gas-phase reaction Nb(iPr)F4 → NbF4 + iPr; PBE0-D3(BJ); Nb-C internuclear distance to the outgoing ligand in the undissociated reactant: 2.139 Å; summed Wiberg-Mayer bond order to the departing ligand: 0.88; k_rel (relaxed force constant) of the bond undergoing dissociation: 196 N/m; total Bader charge of the departing ligand in the reactant complex: -0.23 e; bond snapping energy (electronic, unrelaxed fragments): 285 kJ mol⁻¹